Computed values

monoclinic CaSnC₄N₄S₄ (C2)
functional: rev-vdW-DF2
remark: doubtful: it includes the strain energy of another functional's geometry
E_form: -0.21 eV per atom

trigonal TiSn₃SSe₇ (P3m1)
functional: HSE06+D3(BJ)
cell volume per atom: 23.3 Å³ per atom

trigonal Ba₂PbS₃ (P3̄m1)
functional: WC
E_form: -1.61 eV per atom

wolframite-type indium vanadate, -0.75% biaxial strain in the (100) plane
functional: r2SCAN
static dielectric constant: 30.6